r2SCAN predicts that GaAs (F-43m) with Zr replacing 1.56% of the Ga atoms (3.4×10²⁰ cm⁻³) (regularly spaced neutral dopants, constrained to the pristine r2SCAN cell, no SO coupling) (remark: not checked against measurements; dopant states pin the Fermi level, so the carrier count is an estimate) has a mean energy of the majority-spin Zr d level in the conduction band above the valence band edge of 1.17 eV, a majority-spin conduction-band Zr d level, bottom relative to E$_{VBM}$ of 1.05 eV, an upper band edge of the majority-channel Zr d states in the conduction band relative to the VBM of 1.26 eV, a filling of the majority-spin Zr d level in the conduction band of 45 % and a percentage of the majority-spin Zr d level in the conduction band residing on Zr of 67 %.